Computed values

According to r²SCAN, Ti diffusion via vacancies in diniobium nitride in P-31m (replacing niobium, with a niobium-site vacancy as its partner) has a Bader charge of Ti (in the lowest state) of 1.29 e, a magnetic moment of Ti (in the lowest state) of 0 μB, a relaxation volume (in the lowest state) of -5.9 Å³ and a shortest Ti-N distance (in the lowest state) of 2.11 Å. According to HSE06, an Al substitutional on Ge complexed with an Al substitutional on Ge in tetragonal germania (charge -1, spin 1/2, about Cs symmetry, nucleus: Al with 6 O at 1.84 to 1.97 Å, part of the defect, 1.97 Å from the atom with the most spin) has a quadrupole coupling eQVzz/h of ²⁷Al of -4.27 MHz, a field-gradient asymmetry η of 0.05, a net spin on the atom (in its Voronoi cell) of -0.006 electrons, a net s spin on the atom (in its PAW sphere) of -0.002 electrons, a net p spin on the atom (in its PAW sphere) of -0.004 electrons and a net d spin on the atom (in its PAW sphere) of -0.002 electrons.